Compound, Symmetry, System, Functional, Remark, Result
tetragonal BaFeRhP2, "I-4m2, no. 119", -, SevenNet-0 (machine-learned potential), without LO-TO splitting, highest-frequency Γ mode without LO–TO splitting 316 1/cm
SrCuGe, I41md, "(110) surface, 12.1 Å film", PET-OMat-S (machine-learned potential), -, surface energy per unit area 0.70 J/m²
tetragonal CoPt2Cu, "I4/mmm, no. 139", "(100)-oriented surface, 5.7 Å thin film", v2-sregTM, -, net spin moment 0.70 μB per atom
KLi2Sb, -, "(010) film, approximately 14 Å thick, indexed in the ordered unit cell, with Na on the outermost Li sites", HISS+SOC, -, theoretical band-gap energy 1.01 eV
rhombohedral SrMg2Ag2Sn2, "R-3m, no. 166", "(10-10)-oriented surface, 6.8 Å thin film", r²SCAN+D3(BJ), -, average DOS within approximately ±0.2 eV of the Fermi level 0.462 states/eV per atom
H-phase Ti2AlN, -, "substitutional tantalum on the aluminum site (Ta(Al)), 1 of 8 replaced", SCAN+rVV10, -, average DOS within approximately ±0.4 eV of the Fermi level 0.484 states/eV per atom
WC-type niobium(III) nitride, -, "substitutional tin on the niobium site (Sn(Nb)), 1 of 18 replaced", vdW-DF2, -, substitution energy E_sub 5.34 eV
rhombohedral BaPdNiGa, "R3m, no. 160", "(11-20)-oriented surface, 6.4 Å thin film", hybrid DFT (HSE06), -, theoretical band-gap energy 0.00 eV
orthorhombic KNaPdS2, "Cmc21, no. 36", -, DFT (PBEsol), -, formation enthalpy -0.91 eV per atom
tetragonal La3Zn2Ga, "P4/mmm, no. 123", "substitutional silver on the zinc site (Ag(Zn)), 1 of 8 replaced", hybrid DFT (HSE06), -, average DOS within approximately ±0.4 eV of the Fermi level 0.736 states/eV per atom
tetragonal ordered HgSe0.4Te0.6, "I-4m2, no. 119", "(100)-oriented surface, 4.5 Å thin film", DFT (r2SCAN), -, electron affinity χ 4.03 eV
tetragonal ZrNi2Si2, "I4/mmm, no. 139", "(100)-oriented surface, 9.3 Å thin film", DFT (r2SCAN), -, surface energy per unit area 2.40 J/m²
D019 WIr3, -, "substitutional copper on the iridium site (Cu(Ir)), 1 of 18 replaced", hybrid DFT (HSE06), -, average DOS within approximately ±0.4 eV of the Fermi level 0.423 states/eV per atom
tetragonal TaNb14Mo, "P4/mmm, no. 123", "neutral niobium-site vacancy (V(Nb)) (site 1 of 5), relative to the pure elements, supercell of 32 atoms", hybrid DFT (HSE06), doubtful: it includes the strain energy of another functional's geometry, formation enthalpy 3.06 eV
tetragonal CoGaGe, "P4/nmm, no. 129", "substitutional manganese on the cobalt site (Mn(Co)), 1 of 8 replaced", DFT (r2SCAN), doubtful, substitution energy E_sub 0.46 eV
rhombohedral La2PtAl6Si4, "R-3m, no. 166", -, r²SCAN+SOC, doubtful: it includes the strain energy of another functional's geometry, formation enthalpy -0.61 eV per atom